Computed values

Within rev-vdW-DF2, the band of the Si-H stretch of SiH bonded to three Si (one mode per cell) at the reacting site after the step Ge2H6(g) → Ge2H5* + H* (at two bonded surface atoms (bare Si and bare Si)) on Si(110) surface with all other sites capped by H (1.3 nm² cell) (remark: the product may have lower forms) is found to have a mean length of the stretching bonds of 1.509 Å.
Within r2SCAN+rVV10, the band of the O-H stretch of weakly hydrogen-bonded OH bonded to Si (the lower in wavenumber of 2 such; 2 modes per cell) at the reacting site before the step O-SiMe3* + Si2Cl6 → O-Si(SiCl3)Cl2* + SiMe3Cl (earlier: SiMe3(NMe2) binds at O-H and loses NMe2 as HNMe2; SiCl3 = trichlorosilyl) on OH-terminated α-cristobalite SiO2(101) with 4.9 single Si-OH groups per nm² (1.6 nm² cell) is found to have a mean length of the stretching bonds of 0.968 Å, a Cartesian force constant between the bond's two atoms (along the bond) of 47.0 eV/Å² and a hydrogen-bond length from H to O of 2.32 Å.
The band of the Mo-Cl stretch of Cl bonded to Mo (the lower in wavenumber of 2 such; one mode per cell) at the reacting site after the step O-MoCl4* + H2O → O-MoCl3(OH)* + HCl (earlier: MoCl5 binds at O-H and loses Cl as HCl) on hydroxylated α-Al2O3(0001) with a bridging OH density of 15.3 nm⁻² (1.4 nm² cell) was studied in r2SCAN+rVV10 (remark: the product may have lower forms), where its mean length of the stretching bonds equals 2.341 Å and its Cartesian force constant between the bond's two atoms (along the bond) equals 9.7 eV/Å².
The band of the antisymmetric N-H stretch of weakly hydrogen-bonded NH2 bonded to two Hf (one mode per cell) at the reacting site after the step N-H* + MoO2Cl2 → N-MoO2Cl* + HCl on aminated monoclinic-phase HfO2(001) surface with 3.8 nm⁻² bridging NH2 plus 3.8 nm⁻² bridging OH (1.1 nm² cell) was studied in r2SCAN+rVV10 (remark: the product may have lower forms), where its mean length of the stretching bonds equals 1.016 Å, its Cartesian force constant between the bond's two atoms (along the bond) equals 40.1 eV/Å² and its hydrogen-bond length from H to Cl equals 2.44 Å.
Within rev-vdW-DF2, the band of the symmetric N-C stretch of CH3 bonded to N (3 modes per cell) at the reacting site after the step O-H* + Hf(NMe2)4 → O-Hf(NMe2)3* + HNMe2 on Si0.5Ge0.5(100) decorated with OH on each dimer's Si atom and H on its Ge atom, zigzag along the row (1.2 nm² cell) (remark: one random arrangement of the alloy; the product may have lower forms) is found to have a mean length of the stretching bonds of 1.453 Å.
The band of the Si-O stretch of O bonded to Ga and Si (one mode per cell) at the reacting site before the step O-H* + O-Si(SiCl3)Cl2* → (O)2Si(SiCl3)Cl* + HCl (earlier: Si2Cl6 binds at O-H and loses Cl as HCl; SiCl3 = trichlorosilyl) on amorphous InGaZnO4 with 6.9 OH/nm² (1.2 nm² cell) was studied in DFT (PBEsol) (remark: one small patch, and a learned potential made the glass), where its mean length of the stretching bonds equals 1.597 Å.
Within r2SCAN+rVV10, the band of the antisymmetric Si-N stretch of NH bonded to two Si (one mode per cell) at the reacting site after the step N-H* + Si(nPr)(OMe)3 → N-Si(nPr)(OMe)2* + MeOH on β-Si3N4(0001) with NH2 and NH coverages of 6.0 and 6.0 nm⁻² (1.5 nm² cell) (remark: the product may have lower forms) is found to have a mean length of the stretching bonds of 1.713 Å, a Cartesian force constant between the bond's two atoms (along the bond) of 20.2 eV/Å² and a share of the named motion in the band of 79 %.
The band of the antisymmetric Ag-N stretch of N bonded to two Ag and two C (mixed with the torsion of CH3 bonded to N; skeletal bend at N bonded to two Ag and two C; one mode per cell) at the reacting site after the step SiMe3(NMe2) → SiMe3* + NMe2* on bare Ag(111) (1.2 nm² cell) was studied in r2SCAN+rVV10 (remark: the product may have lower forms), where its mean length of the stretching bonds equals 2.280 Å, its Cartesian force constant between the bond's two atoms (along the bond) equals 3.2 eV/Å² and its share of the named motion in the band equals 24 %.
Within r2SCAN+rVV10, the band of the antisymmetric C-H stretch of CH2 bonded to C and Ir (one mode per cell) at the reacting site after the step ZnEt* → Zn* + Et* (earlier: ZnEt2 dissociates at its bond to Et) on bare Ir(111) (1.0 nm² cell) (remark: the product may have lower forms) is found to have a mean length of the stretching bonds of 1.095 Å.
The band of the C-C stretch of CH bonded to two C, Pt and Ru (mixed with the bend of CH bonded to two C, Pt and Ru; C-C stretch of C bonded to three C and Pt; the higher in wavenumber of 2 such; one mode per cell) at the reacting site after the step Pt(MeCp)Me3 → C9H15Pt* + H* (Pt(MeCp)Me3 dissociates at a C-H bond of the ring's methyl) on bare Ru(0001) (1.0 nm² cell) was studied in r2SCAN+rVV10 (remark: the product may have lower forms), where its mean length of the stretching bonds equals 1.473 Å, its Cartesian force constant between the bond's two atoms (along the bond) equals 20.5 eV/Å² and its share of the named motion in the band equals 38 %.
Within rev-vdW-DF2, the band of the symmetric C-H stretch of CH3 bonded to three Mo (one mode per cell) at the reacting site after the step NMe2* → NMe* + CH3* (earlier: NMe2 is adsorbed alone) on adsorbate-free Mo(110) (1.1 nm² cell) (remark: the product may have lower forms) is found to have a mean length of the stretching bonds of 1.130 Å.
The band of the symmetric N-C stretch of CH3 bonded to N (3 modes per cell) at the reacting site after the step O-H* + Hf(NMe2)4 → O-Hf(NMe2)3* + HNMe2 on hydroxylated MgO(111), with 13.1 bridging OH per nm² (0.9 nm² cell) was studied in rev-vdW-DF2 (remark: the product may have lower forms), where its mean length of the stretching bonds equals 1.453 Å.